BiPh3 adsorbed on bare Cu(111), non-dissociative adsorption, θ = 0.67 nm⁻²
functional: rev-vdW-DF2
remark: at best metastable, as a reacted form is lower in r2SCAN+rVV10
shortest Bi_ads–Cu_surf bond distance: 2.67 Å